DFT results

1. a-InGaZnO₄ obtained at a quenching rate of 270 K ps⁻¹, O atom (bonded to 1 In and 3 Zn; 2.56 Å from the defect) at an O vacancy (charge +2; the missing O was bonded to 1 In, 2 Ga and 1 Zn; nearest metals Ga at 2.1 Å, In at 2.2 Å, Ga at 2.3 Å, Zn at 2.4 Å and Ga at 3.6 Å): LAK on r²SCAN geometries (remark: such values missed their lab check; a learned potential made the glass) NQCC C_Q for ¹⁷O 2.04 MHz